DFT results

At the RPBE//rev-vdW-DF2 level, the reaction CoCp2* → Co(cyclo[CCHCHCHCH])(Cp)* + H* on Co/Si-terminated CoSi(100) precovered with 5.1 CH3 per nm² (slab cell with a surface area of 1.56 nm²) (remark: any barrier to entering the layer is left out) shows a TS energy vs. gas-phase reactant of 1.00 eV.